Calculated properties

BaLa3Sb3 (R3c) | r²SCAN (remark: the magnetic order is undecided) | largest atomic moment: 0.14 μB | magnetisation: 0.05 T | size of the spin polarisation at Fermi level: 1 % | lead of parallel spins over the best other order: 1 meV per magnetic atom
Ca₈Ni₁₅O₄₀Si (Cm, #8) | r²SCAN+U (remark: the magnetic order is undecided) | largest atomic moment: 1.17 μB | magnetisation: 0.00 T | size of the spin polarisation at Fermi level: 0.00 % | lead of parallel spins over the best other order: -1 meV per magnetic atom